First-principles data

S3SeZr2 (space group Pmn21) by r2SCAN+D3(BJ) → ΔH_f -1.80 eV per atom
Ti2WRh (space group P4/mmm), (110) surface, 6.6 Å film by r2SCAN+rVV10 → theoretical E_gap 0.00 eV
RhV3 (space group Pm-3n) by r²SCAN → lattice parameter along the a axis 4.752 Å, volumetric mass density 7.914 g/cm³, average nearest-neighbor distance 2.446 Å, mean separation ⟨d⟩ between rhodium and its 12 closest neighbors 2.657 Å; vs measured: a = 4.786 Å (Cr3Si type (A15))
HfMoSi4Ti4 (space group P4/m) by PET-OMat-S (machine-learned potential) → bulk elastic modulus 153 GPa